Al4Se3Te3 [P2/m], -1.5% biaxial strain in the (001) plane
functional: DFT-LDA
DOS near EF (about ±0.2 eV): 0.180 states/eV per atom